First-principles data

## LaAgZnGa2 (I-4m2)
r2SCAN meta-GGA results
shortest Ga–Ga distance: 2.48 Å
distance between the nearest silver and gallium atoms: 2.60 Å
distance between the nearest zinc and gallium atoms: 2.60 Å
distance between the nearest lanthanum and gallium atoms: 3.33 Å

## rhombohedral AgGa2Al (#160)
r2SCAN meta-GGA results
distance between the nearest gallium and aluminum atoms: 2.74 Å
distance between the nearest silver and gallium atoms: 2.79 Å

## Tl2ScNb6Cl18 (R-3)
r2SCAN meta-GGA results
distance between the nearest niobium and chlorine atoms: 2.46 Å
distance between the nearest scandium and chlorine atoms: 2.52 Å
distance between the nearest thallium and chlorine atoms: 3.39 Å

## VW (Imma)
r2SCAN meta-GGA results
distance between the nearest vanadium and tungsten atoms: 2.64 Å